Computed values

compound	space group	case	theory	ionization energy [eV]
tetragonal CuNiO₂	I4₁/amd	(001) surface plane	r2SCAN+U	5.49
trigonal MgCd₂P₂	P-3m1	(01-11) surface plane	r2SCAN+rVV10	4.50
Cs3LiCu2Te2S	Cmcm	(010) surface	DFT-r2SCAN	3.51
monoclinic Li₅Ag₅Sc₆In₄O₂₀	C2/m	(130) surface plane	DFT-r2SCAN	5.36
rhombohedral MgSc₂SnO₆	R-3	(0001) surface plane	DFT-r2SCAN	5.38
LaY(BO3)2	Pmc21	(110) surface	DFT-r2SCAN	7.37
orthorhombic BaAg₂GeS₄	I222	(100) surface plane	r2SCAN+rVV10	5.36
orthorhombic Be₂TeSe	Pca2₁	(320) surface plane	r2SCAN+rVV10	5.94